Computed values

Compound	Symmetry	System	Functional	Remark	Result
am-SiO2 with a surface OH concentration of 4.1 per nm²	-	surface O atom (bonded to H and Si, and to Al of the adsorbate; donating an H bond to O; 1.5 Å below the adsorbate-free surface's top heavy atom) beside the adsorbed product of the step O-H* + O-AlMe(OiPr)* → (O)2Al(OiPr)* + CH4 (earlier: AlMe2(OiPr) monomer binds at O-H and loses Me as CH4), θ = 0.69 nm⁻²	r2SCAN+rVV10	one small patch, and a learned potential made the glass; the surface is metastable, as it has a lower form; the product may have lower forms	d(O–H) 0.97 Å; d(O–Si) 1.72 Å; d(O–Al_ads) 1.94 Å; H-to-acceptor separation in the H bond donated to oxygen 2.07 Å
interstitial H near the GeO2/Ge(001) interface	-	4.2 Å deep in the Ge from interface 1, bonds to 2 Ge at charge +1 vs. 1 Ge at charge -1	DFT-HSE06	one site in one model; shallow levels aren't counted; its rebonding leaves an atom further out short of a bond	most stable defect charge state with the Fermi energy at the top of the germanium valence band 1 e; most stable charge state for a Fermi level at the Ge conduction-band edge -1 e
excess oxygen atom in a-Mo2C	-	averaged over structural models, ZPE neglected	RPBE on rescaled r2SCAN geometries	not checked against measurements; a learned potential made the glass	solution energy per atom at the most stable site relative to triplet O2 gas -1.93 eV
reaction RhO(MeCp)* → Rh(MeCp)* + O* on Rh(211)	-	-	RPBE//rev-vdW-DF2	this method puts whole depositions too far uphill	reaction energy with each species adsorbed separately -0.63 eV
NH3(ads) → NH2(ads) + H(ads) on acetylacetonate-covered Ru(0001) (1.9 ligands/nm²)	-	1.59 nm² cell, acac: acetylacetonate	optB88-vdW//rev-vdW-DF2	not checked against measurements	reaction energy with each species adsorbed separately 0.33 eV
SiBr3CH3(ads) → SiBr2CH3(ads) + Br(ads) on TiSi(210) (Si termination, b < c < a setting)	-	-	optB88-vdW//rev-vdW-DF2	not checked against measurements	reaction energy with each species adsorbed separately -1.64 eV
amorphous In-Ga-Zn oxide (In:Ga:Zn = 1:3:6)	-	Zn atom (bonded to 4 O; 2.81 Å from the defect) at interstitial H (charge -1; as a hydroxyl; nearest metals Ga at 2.3 Å, Zn at 2.4 Å, Zn at 2.7 Å, Zn at 2.8 Å and In at 3.0 Å)	HSE06 on r2SCAN geometries	such values missed their lab check; a learned potential made the glass; metals trap two of the electrons, and in HSE06 such forms are almost never as stable as charge +1	zinc-67 quadrupolar coupling C_Q -32.5 MHz
Ti_2 cluster on uncovered β-Si3N4(0001)	-	minimum-energy geometry found, adsorbate–surface reaction allowed	r2SCAN+rVV10	this method missed its lab check; it reacts with the surface, and a lower structure may well be missing; the surface is metastable, as it has a lower form	cluster binding energy per atom vs. separated adatoms on the surface (positive = bound) -0.16 eV; energy per atom above the bulk-metal reference -1.33 eV; Eb = (E_slab + n E_atom − E_cluster/slab)/n 6.20 eV
amorphous mixed oxide of indium, gallium and zinc in the atomic proportions 2:1:3	-	O atom (bonded to 2 In and 1 Ga at 1.85 to 2.24 Å), pristine structure from quench run 2	HSE06 on r2SCAN geometries	such values missed their lab check; a learned potential made the glass	C_Q(¹⁷O) 4.98 MHz
Re(0001) at a terrace loading of 1.0 O/nm²	-	etch step *ReO2 + *O → ReO3(g) (the Re is an adatom, and takes O from the terrace), 1.05 nm^2 surface supercell	r2SCAN+rVV10	-	zero-point correction to the activation barrier -0.03 eV
the gas-phase dissociation Te(CF3)⁺ → Te + CF3⁺	-	-	ωB97M-V//ωB97X-D3(BJ)	not checked against measurements	dissociation energy D_0 1.85 eV
gas-phase reaction MoCl3(OH)2 → MoCl3(OH) + OH	-	-	CCSD(T)//PBE0-D3(BJ)	not checked against measurements	enthalpy of bond dissociation at 298 K 279.2 kJ/mol
ring opening of adsorbed cyclo[C(CH)CCCHCH] to adsorbed CHCCHCHCC on the Si-terminated (011) surface of PtSi (lattice parameters b < a < c)	-	-	optB88-vdW//rev-vdW-DF2	not checked against measurements	reaction energy with each species adsorbed separately 0.55 eV
diamond cubic Si	Fd-3m	In on Si's site next to interstitial C, charge 0, spin 1/2, about Cs symmetry	PBEsol on HSE06 geometries	sensitive to the k-mesh	total carbon spin population 0.21 electrons; total indium spin population 0.01 electrons; total silicon spin population 0.79 electrons
cubic zinc-blende AlN with 16.7% of the cations substituted by Be and 16.7% by Hf	-	relaxed lattice parameters and positions (zero stress), one Al32Be8Hf8N48 SQS, no configurational averaging	DFT-PBEsol	not checked against measurements	a-axis lattice parameter 4.409 Å
CuAu-I ordered In0.5Ga0.5As	P-4m2	O_{As}, ordered alloy, ground-state structure in each charge state	DFT-r2SCAN	not checked against measurements	lowest of the three principal elastic dipole components, charge +1, Fermi level pinned to the VBM (positive = lattice dilation) -10.0 eV; middle principal elastic dipole moment at charge +1, Fermi level at VBM (sign convention: positive expands the crystal) -7.5 eV; largest principal value of the elastic dipole tensor in charge state +1 with the Fermi level at the VBM (positive for lattice expansion) 3.4 eV
H3O⁺-promoted hydrolysis of the Ge–O bond of the SiGe oxide model cluster Ge(OH)3-OSiH3 in water	-	explicit solvation by 3 further H2O, 1 mol dm⁻³ etchant, associative mechanism as an alternative to the lowest route found	PBE0-D3(BJ)/SMD//B3LYP-D4	this method missed its lab check; probably too high, as the hydronium must stay beside the bond	ΔG‡(25 °C, largest rise from reactants or any earlier minimum) 65.8 kJ/mol
formation of [Ni(C2H3O2)2(H2O)3] and 2 H2O from [Ni(C2H3O2)(H2O)5]⁺ and C2H3O2⁻ in aqueous solution	-	ligand, in any protonation state: acetate	LC-ωPBE-D3(BJ)/SMD//B3LYP-D4 with no outer waters	the same calculation in ωB97M-V/SMD missed its lab check; the method's mean absolute error on like measurements is 8.8 log units	base-10 logarithm of the binding constant K at 25 °C 6.6
the gas-phase ion-pair formation e⁻ + Et2S → CH3CH2SCH2⁺ + CH3⁻ + e⁻	-	parent molecule: diethyl sulfide	CCSD(T)//ωB97X-D3(BJ)	not checked against measurements	thermochemical threshold at 0 K 10.21 eV
Cl_O in low-density a-InGaZnO4 (4.75 g/cm³)	-	EF at the conduction band edge, referenced to half the total energies of Cl2 and O2	HISS	a learned potential made the glass; not checked against measurements; some of its traps are shallow in r2SCAN, and may ionise in a larger cell	σ(E_f) over sites, q = -1 0.53 eV
amorphous SiOCN with 11% H (modelled as Si40O40N18C10H14)	-	one Ne atom, at one cell's lowest site, centred 2.91 Å from the nearest atom of the undisturbed glass, closest contact Ne to H 2.91 Å, at rest	r2SCAN+rVV10	the glass is a bond-switching model	highest harmonic normal-mode frequency of the gas species with the glass network fixed 60 1/cm; guest harm. vib. freq. (2nd highest, glass fixed) 40 1/cm
ZrO2:Sr (Pca2₁, 3.12% cation-site substitution, 1.56% of O sites vacant for charge balance)	-	0% biaxially strained (001) film, disorder represented by a single Zr31SrO63 SQS, concerted polarization flip along the tetragonal pathway	r2SCAN+rVV10	-	anion switching displacement relative to the cations (mean) 0.527 Å; average dynamical charge per anion along the switching path -1.98 e
rhenium at the coincidence-lattice interface of molybdenum (110) with the aluminum-terminated (0001) face of α-phase Al2O3	-	substitutional solute on the Mo sublattice at 1.7 Å from the interfacial plane, 0.77 nm² per solute, 11:4 supercell matching, rotation 7.1°, in-plane strain in Al2O3 of 2.4% and -3.9%	DFT-r2SCAN	not checked against measurements; an idealized interface, with no sites tried inside the Al2O3; the cell's two interfaces act on each other across the thin layer	dopant or impurity segregation energy, bulk Mo substitutional site as zero (negative if trapped) -0.28 eV
Σ59 (7-13)[11-2] symmetric tilt grain boundary in CsCl-type RhAl	-	-	DFT-r2SCAN	not checked against measurements	excess energy of the grain boundary per unit area 1.704 J/m²; excess volume per unit interface area 0.49 Å
reactant complex (RC) of the silylation TaBr5(g) + Si2H6(g) → Ta(SiH3)Br4(g) + SiH3Br(g)	-	singlet state	PBE0-D3(BJ)//ωB97X-D3(BJ)	not checked against measurements	enthalpy minus the summed enthalpies of the isolated reactants, all at 298 K -23.0 kJ/mol
the gas-phase oxidative addition WCp2 + H2O → WHCp2(OH)	-	-	PBE0-D3(BJ)//ωB97X-D3(BJ)	the same calculation in ωB97M-V missed its lab check on activation energies; strong spin-orbit coupling is left out	activation enthalpy at 298 K relative to the separated reactants on the triplet surface 120.5 kJ/mol
ordered Hf0.5Zr0.5O2	Cmmm	Al_{i}	DFT-r2SCAN	this charge state isn't settled	shortest Al–O bond length, q = +2 1.80 Å; shortest Al–O bond length, q = 0 1.79 Å
amorphous TiO2 film surface with an areal OH density of 4.1/nm²	-	reaction [C5H13O2Si]* + Ru(tmm)(CO)3 → [C5H13O2Si]Ru(tmm)(CO)2* + CO (Ru(tmm)(CO)3 = tricarbonyl(trimethylenemethane)ruthenium) at a full inhibitor layer of trimethoxy(propyl)silane (bound by Si(nPr)(OMe)3 + H* → SiC5H13O2* + CH4O; 2.0 per nm²), less one molecule per cell,, at a gas pressure of 10 Pa, in a 1.46 nm² simulation cell	transition-state theory on HSE06-D3(BJ)//r2SCAN+rVV10	not checked against measurements; one patch of a glass that a learned potential made; with estimated vibrations	log10(k/s⁻¹) from the adsorbed state at 250 °C -8.5
Si32C16O48H32 supercell representing OSG (SiCOH) with one CH2 bridge per three oxygen bridges	-	one HCl molecule, bottleneck of one cell, d(center–nearest atom) = 2.03 Å in the unperturbed host, guest–host d_min = 1.89 Å for H···O	rev-vdW-DF2 on r2SCAN+rVV10 geometries	not checked against measurements; the glass is a bond-switching model; what the saddle joins is unconfirmed; the barrier is only a lower bound for its path	overall permeation barrier along the optimal minimum-energy path (MEP) through the glass, referenced to the isolated gas species 0.30 eV; bottleneck energy of the easiest diffusion path through the glass, relative to the most stable site 0.80 eV
wurtzite zinc oxide	P6_3mc	N_{O}–V_{O} pair, charge +2, spin 1/2, about Cs symmetry, nucleus: O with 4 Zn at 1.94 to 1.97 Å, 3.29 Å from the atom with the most spin, mean of 2 alike	r2SCAN on HSE06 geometries	in a test radical the isotropic part was over 25% off the all-electron value	¹⁷O Fermi contact term -1.17 MHz; anisotropic ¹⁷O hyperfine coupling constant b (A∥ = a + 2b) -2.65 MHz
clean alpha-phase Al2O3(0001) substrate after AlCl3 adsorption	-	molecular adsorption, coverage 0.73 nm⁻²	HSE06-D3//r2SCAN+rVV10	not checked against measurements	adsorption energy E_ads, with ½ E(Al2Cl6) as the adsorbate reference -5.16 eV
aqueous conversion of [In(C3H4N2)(H2O)5]³⁺ (octahedral, singlet, ligand bound by 1 ring N, protonated at ring N) to [In(C3H4N2)(H2O)6]³⁺ (pentagonal bipyramidal, singlet, ligand bound by 1 ring N, protonated at ring N)	-	balanced by liquid water; ligand, in any protonation state: pyrazole	PBE0-D3(BJ)/SMD//B3LYP-D4 with no outer waters	not checked against measurements; a structure keeps a stray imaginary mode	standard-state Gibbs free energy change (25 °C) 22.8 kJ/mol